formula	space group	case	method	result
zirconium nickel silicide (Zr₂Ni₁₂Si₇)	P-3	ε_biax = -2.4% in the (11-20) plane	DFT-PBEsol	density of states within about 0.4 eV of the Fermi energy 0.504 states/eV per atom; E_strained − E_unstrained 13.13 meV atom⁻¹; ⟨σ∥⟩ (tension positive) -7.372 GPa
intermetallic La₁₀Ag₈ZnCu	I4/mmm	-	hybrid DFT (HSE06)	density of states within about 0.4 eV of the Fermi energy 0.782 states/eV per atom